Computed values

LiScSi2O6 (No. 15) was studied in r2SCAN+D3(BJ), where its E_form equals -3.2 eV/atom. Within DFT-PBEsol, Sr2La2O5 (Cmce) is found to have an E_form of -3.1 eV/atom. Within DFT-PBEsol, BaPtAuBiSb (No. 11) is found to have an E_form of -0.7 eV/atom. Within DFT-r2SCAN, NaCaCoH6 (F-43m) is found to have an E_form of -0.5 eV/atom.